Simulation summary

## La$_6$NaO$_9$ [R-3m, rhombohedral]
r2SCAN meta-GGA results
net magnetic moment: 0.00 μB/atom

## B$_5$O$_6$Br$_3$ [R-3c, rhombohedral]
HSE06 hybrid DFT results
net magnetic moment: 0.00 μB/atom